DFT results

ωB97M-V//ωB97X-D3(BJ) run on gaseous AlMe(dmp), name: (3-dimethylaminopropyl)(methyl)aluminium (remark: not checked against measurements) finished: adiabatic electron affinity Eea = 0.31 eV
r2SCAN meta-GGA run on N₂ interstitial in amorphous Ga₂O₃, next to a void, where at charge 0 it settles as molecular N₂, both N atoms lacking metal bonds, Fermi level at the bottom of the conduction band, N₂ gas as the reference state (remark: a learned potential made the glass; not checked against measurements; without dispersion; one site in one model) finished: formation energy of the defect in the 0 charge state = 0.84 eV
DFT (PBEsol) run on t-HfO₂:Mg (P42/nmc) with 3.12% Mg on the cation sublattice and 1.56% charge-compensating V_O on the O sublattice, in-plane lattice fixed to the polar phase's (001) plane at +1% biaxial strain, most stable orientation of this phase, one Hf₃₁MgO₆₃ special quasirandom structure (remark: not checked against measurements; the tetragonal cell is distorted, and is tetragonal only on average) finished: theoretical band gap (counting any defect levels) = 4.11 eV
HSE06 on r²SCAN geometries run on indium gallium oxide (amorphous, 3 In per 1 Ga), O atom (bonded to 2 In and 1 Ga; 3.98 Å from the defect) at an O vacancy holding one H (charge +1; as H on metal; the missing O was bonded to 1 In and 2 Ga; nearest metals Ga at 2.1 Å, In at 2.3 Å, Ga at 2.7 Å, Ga at 3.3 Å and In at 3.5 Å) (remark: such values missed their lab check; a learned potential made the glass; the sign means little, as η is near 1) finished: C_Q (e²qQ/h) of ¹⁷O = -4.73 MHz
r2SCAN meta-GGA run on Al3 Ni2 (space group No. 164), nickel-site magnesium (Mg(Ni)) (remark: not checked against measurements) finished: E_f − E_f,min for Mg sites, Ni-rich limit bounded by zero native defect formation energy = 1.55 eV, E_f − E_f,min for Mg sites, Al-rich limit bounded by zero native defect formation energy = 0.31 eV, formation energy relative to the most stable Mg site, at the midpoint of the chemical potential range = 0.80 eV
transition-state theory on optB88-vdW//r²SCAN+rVV10 run on pristine Cu(111), reaction RuO4 → RuO3* + O* at a full inhibitor layer of benzenethiol (bound by PhSH → C6H5S* + ½ H2; 5.4 per nm²), 1.48 nm² slab cell, gas phase at 10 Pa (remark: not checked against measurements; from a constrained structure, not a true saddle; the adsorbed precursor is ionized, so this holds only at about one per cell; the final products' energy is unknown; the top may be a constrained point on the way into the layer; with estimated vibrations) finished: common logarithm of the net per-site reaction rate in s⁻¹ at 150 °C, competition from other reactions ignored = -36.7, common logarithm of the net per-site reaction rate in s⁻¹ at 250 °C, competition from other reactions ignored = -29.5, common logarithm of the net per-site reaction rate in s⁻¹ at 350 °C, competition from other reactions ignored = -24.7
PBE0-D3(BJ)//ωB97X-D3(BJ) run on intermediate in the addition reaction MoO₂Cl₂ + HCHO → Mo(HCOO)(OH)Cl₂ in the gas phase, singlet, whose only reacting bonds are the old H-C and the new C-O (remark: not checked against measurements) finished: ΔH_298 with respect to the isolated reactants = -8.5 kJ mol⁻¹
rev-vdW-DF2//r²SCAN+rVV10 run on tBuNH2 adsorbed on hydroxylated monoclinic HfO2(-111), with 2.3 terminal OH and 2.3 bridging OH per nm², intact molecule, surface coverage 0.76 nm^-2 (remark: not checked against measurements) finished: binding energy to the surface (negative if bound) = -1.38 eV
LC-ωPBE-D3(BJ)/SMD//B3LYP-D4 run on solution-phase reaction Zr(OH)₃(OZr(OH)₃) + H₂SO₄ = Zr(OH)₃(OS(O)₂(OH)) + Zr(OH)₄ (as written, in water), in pure water, 1 M undissociated molecules, continuum solvation only (remark: checked against only a few measurements) finished: ΔG at 25 °C = -38.9 kJ mol⁻¹
a collision-limit estimate on ωB97M-V//PBE0-D3(BJ) run on gas-phase reaction WEt6 → WEt5 + Et (remark: not checked against measurements) finished: log10 of the upper limit to the high-pressure-limit rate constant (s⁻¹) at 200 °C = 8.0, log10 of the upper limit to the high-pressure-limit rate constant (s⁻¹) at 300 °C = 10.3, log10 of the upper limit to the high-pressure-limit rate constant (s⁻¹) at 400 °C = 12.0
scalar-relativistic MP2 run on neutral V atom interacting with a neutral Ta atom in vacuum, lowest electronic state found, relative to the separated-atom limit (remark: not checked against measurements; lacks spin-orbit coupling, which matters here) finished: interaction energy at a separation of 1.1 Å = 65.74 eV
optB88-vdW//rev-vdW-DF2 run on an adlayer of atomic C on Co/Si-terminated CoSi2(110), 1.21 nm² cell (remark: not checked against measurements) finished: average formation energy per adsorbate at a coverage of 0.8 nm⁻², relative to gas-phase CH₄ and H₂ = 2.21 eV, average formation energy per adsorbate at a coverage of 2.5 nm⁻², relative to gas-phase CH₄ and H₂ = 2.34 eV